DFT results

Hf5ZrRu6 in Cmmm, (010) surface, 13.6 Å film; hybrid DFT (HSE06); density of states within about 0.2 eV of the Fermi level: 0.420 states/eV per atom